Reacted Si2Cl6 (split into ClSi (on W), Cl2Si (on W) and 3 × Cl (on W)) on pristine tungsten (110) substrate (adsorption density 0.88 nm⁻²) was studied in r2SCAN on r2SCAN+rVV10 geometries (remark: other products may be lower), where its work function with the adsorbate equals 4.96 eV.

Within scalar-relativistic MP2, the neon–barium neutral-atom pair in isolation (zero of energy at infinitely separated atoms, lowest electronic state obtained) (remark: not checked against measurements; the basis may hold a barely bound electron too tightly) is found to have an interaction energy (0.35 Å apart) of 2799.1 eV.

gaseous B(OH2) (name: aquaboron) was studied in ωB97M-V//ωB97X-D3(BJ) (remark: the neutral has a lower form), where its change in the cation's energy on relaxing from the neutral's geometry equals -0.26 eV.

Within transition-state theory on r2SCAN+rVV10, RuO4 adsorbed on a full inhibitor layer of methanesulfonic acid (bound by MeSO3H → CH3SO3* + ½ H2; 5.4 per nm²), less one molecule per cell, on clean (111) surface of copper (slab cell with a surface area of 1.48 nm²) (remark: not checked against measurements; the inhibitors move aside, over an unknown barrier; the reference layer relaxed to a lower form; with estimated vibrations) is found to have a Arrhenius activation energy of molecular desorption (250 °C) of 2.02 eV, a log10 of the prefactor of molecular desorption in s⁻¹ (250 °C) of 17.0, a log10 of the rate constant of molecular desorption in s⁻¹ (150 °C) of -7.1, a log10 of the rate constant of molecular desorption in s⁻¹ (250 °C) of -2.5 and a log10 of the rate constant of molecular desorption in s⁻¹ (350 °C) of 0.7.

Within DFT-r2SCAN, a C(Si)-H(i) pair in beta-Si3N4 (charge -1, Cs symmetry, local vibrational mode: the highest of 4 found about its light atoms, mainly a stretch of C-H) (remark: the defect has a further local mode, which wasn't calculated) is found to have an isotope shift of the harmonic wavenumber (D in place of the defect's H) of -799.6 cm-1, a harmonic H/D wavenumber ratio (D in place of the defect's H) of 1.359 and an isotope shift of the harmonic wavenumber (¹³C in place of ¹²C at the defect's C) of -8.9 cm-1.

Within ωB97M-V//r2SCAN+rVV10, GaEt3 adsorbed on fluorinated α-Al2O3(0001), with 15.3 bridging F per nm² (coverage 0.73 per nm², intact) (remark: not checked against measurements) is found to have an adsorption energy (negative if bound) of -0.63 eV.

Within ωB97M-V//ωB97X-D3(BJ), the reaction RhO(OH)2(g) + e⁻ → RhO(OH)(g) + OH⁻(g) (remark: not checked against measurements) is found to have a thermochemical threshold energy at 0 K of 1.15 eV.

Within CCSD(T)//PBE0-D3(BJ), the gas-phase reaction SnH2F2 → SnHF2 + H is found to have a bond dissociation enthalpy at 298 K of 311.4 kJ/mol.

Within r2SCAN with HSE06 band edges, Co on Ga's site in zinc-blende GaP (F-43m) (remark: less sure for a partly filled d or f shell; this method missed its lab check) is found to have a transition level above valence band (0/-1) of 0.30 eV, a transition level below conduction band (0/-1) of 1.96 eV, a transition level above valence band (-1/-2) of 1.93 eV and a transition level below conduction band (-1/-2) of 0.33 eV. Experimentally, GaP (F-43m) has a defect level above the valence band of 0.41 eV (for Co, deep acceptor), a defect level below the conduction band of 0.33 eV (for Co, acceptor, one of two levels), a defect level above the valence band of 2.02 eV (for Co, double acceptor (2-/-), substitutional on cation site) and a defect level below the conduction band of 0.33 eV (for Co, second acceptor, substitutional).

the reaction Ni(acac)* → Ni* + acac* on Ni/Si-terminated NiSi(111) (acac: acetylacetonate) was studied in harmonic transition-state theory on optB88-vdW//rev-vdW-DF2 (remark: the same calculation in rev-vdW-DF2 missed its lab check on barriers; the barrier may be far too high, as the path may not begin at the reactant's lowest pose), where its log10 of the forward rate constant in s⁻¹ (200 °C) equals 5.8, its log10 of the forward rate constant in s⁻¹ (300 °C) equals 7.2, its log10 of the forward rate constant in s⁻¹ (400 °C) equals 8.2 and its log10 of the backward rate constant in s⁻¹ (300 °C, per site at unit coverages) equals 4.6.

Within ωB97X-D3(BJ), gaseous SbO2F (name: fluorodioxoantimony) is found to have a harmonic wavenumber (mode 1 of 6 in ascending order) of 176 cm-1, a harmonic wavenumber (mode 2 of 6 in ascending order) of 216 cm-1, a harmonic wavenumber (mode 3 of 6 in ascending order) of 229 cm-1, a harmonic wavenumber (mode 4 of 6 in ascending order) of 664 cm-1, a harmonic wavenumber (mode 5 of 6 in ascending order) of 868 cm-1 and a harmonic wavenumber (mode 6 of 6 in ascending order) of 940 cm-1.

An In atom (bonded to 5 O; 3.36 Å from the defect) at an O vacancy (charge 0; the missing O was bonded to 1 In and 2 Ga; nearest metals Ga at 1.3 Å, Ga at 1.6 Å, In at 2.2 Å, In at 3.4 Å and Ga at 3.4 Å) in amorphous InGaZnO_x (In/Ga/Zn molar ratio 1/4/1) was studied in LAK on r2SCAN geometries (remark: such values missed their lab check, which had only other elements; a learned potential made the glass), where its quadrupole coupling C_Q of ¹¹⁵In equals 232 MHz.

Within r2SCAN+rVV10, the reaction Si2H6(g) → Si2H5* + H* (dissociative adsorption) at two bonded surface atoms (bare Ge and bare Ge) on otherwise H-terminated Ge(110) (lateral cell area of 1.36 nm²) (remark: not checked against measurements) is found to have an adsorption energy before reaction (negative if bound) of -0.44 eV and a reaction energy (from the separated reactants to the product) of -1.69 eV.

Within DFT-r2SCAN, an O atom (neighbours In at 2.09 Å (which has 5 O), In at 2.11 Å (6 O), In at 2.12 Å (6 O); 2.71 Å from the defect) at interstitial H (charge -1; as H on metal; nearest metals Zn at 1.7 Å, In at 1.9 Å, Zn at 2.4 Å, In at 3.1 Å and Ga at 3.5 Å) in amorphous-phase InGaZnO4 (remark: such values missed their lab check; a learned potential made the glass; usually not the lowest form at this charge) is found to have a quadrupole coupling C_Q of ¹⁷O of 5.59 MHz and a field-gradient asymmetry η of 0.68.

The etch step HCl(g) → Cl (on 1 Hf) + H (on 1 O) (HCl splitting its H-Cl bond, starting over Hf and O) on monoclinic HfO2(001) after amination, with 3.8 bridging NH2 and 3.8 bridging OH per nm² (A = 1.06 nm² per surface cell) was studied in r2SCAN+rVV10 (remark: not checked against measurements; the surface is metastable, as it has a lower form), where its reaction energy (from the separated reactants to the product) equals -1.46 eV.

Within optB88-vdW//rev-vdW-DF2, Al(C2H5)Cl2(ads) → Al(C2H5)Cl(ads) + Cl(ads) on RhAl(110) with mixed Al/Rh termination (remark: this method puts whole depositions too far uphill) is found to have a reaction energy (each species adsorbed separately) of -0.02 eV.